DFT results

At the DFT (r2SCAN) level, triclinic copper(II) molybdate in P-1 (300 K) shows a heat-carrier mean free path (median) of 23 nm, a median speed of heat-carrying phonons of 2.9 km/s and a median relaxation time of heat-carrying phonons of 7.3 ps. At the DFT (r2SCAN) level, orthorhombic Ca3MgO4 in Cmmm shows a maximum phonon wavenumber of 608 cm⁻¹, an ωLO,max at Γ of 608 cm⁻¹, an average phonon frequency of 306 cm⁻¹, a first-moment Debye temperature of 587 K, a largest phonon DOS gap of 0 cm⁻¹ and a zero-point energy (ZPE) of 56.9 meV per atom. According to r²SCAN+rVV10, P2S7 in P21/c has a mean force-constant self-term for P of 374 N/m and a mean force-constant self-term for S of 169 N/m. At the HSE06 + SOC level, n-type conduction in triclinic BaZnSn2F8 in P-1 shows a Seebeck coefficient S at room temperature and doping concentration 1e+18 cm⁻³ of -589 μV K⁻¹, a Seebeck coefficient S at room temperature and doping concentration 1e+19 cm⁻³ of -392 μV K⁻¹, a Seebeck coefficient S at room temperature and doping concentration 1e+20 cm⁻³ of -210 μV K⁻¹ and a Seebeck coefficient S at room temperature and doping concentration 1e+21 cm⁻³ of -92 μV K⁻¹.